Zn$_{3}$Mg$_{3}$S$_{4}$Se$_{2}$ [Cm], neutral antisite Mg on the Se sublattice (MgSe) (next to 1 Mg and 3 Zn), relative to the pure elements, supercell of 36 atoms / r²SCAN+rVV10 / E$_{form}$: 4.63 eV
Sc3Ir2Zn [P4/mmm] / PET-OMAD-S (machine-learned potential) / volume: 16.8 Å3/atom
In7FeSe8 [P3m1], close pair / r²SCAN+D3(BJ) / lattice parameter along the a axis: 8.035 Å / length of lattice vector c: 16.73 Å / minimum distance between the two iron atoms: 2.625 Å
ordered GeSb$_{2}$S$_{1.5}$Te$_{2.5}$ [Cm], Cu-on-Ge substitution (CuGe) (site 2 of 2), 1/6 substitution / rVV10 (remark: doubtful) / total spin magnetic moment of the cell: 0.084 μ_B / highest spin moment of any atom: 0.012 μ_B
BiSrBS$_{4}$ [C2/m] / r²SCAN / formation enthalpy: -1.07 eV atom⁻¹
Zr$_{3}$Ba$_{4}$O$_{10}$ [I4/mmm], P-on-O substitution (PO) (site 3 of 4), 1/20 substitution / r²SCAN / lattice parameter along the a axis: 4.210 Å / length of lattice vector c: 31.37 Å / average distance from the dopant atom to the nearest neighboring atom: 2.682 Å / relative change in volume per atom: 3.962 %
Au$_{3}$Zr$_{2}$Mg, (101) thin film, ~12 Å thick ({301} of the parent tetragonal lattice), outermost Au replaced by Ag / r²SCAN / E$_{vac}$ − E$_{F}$: 3.79 eV
Sn$_{2}$Co$_{4}$YGe$_{4}$ [I$\bar{4}$2m] / OFR2 / density of states within about 0.4 eV of the Fermi energy: 0.490 states/eV per atom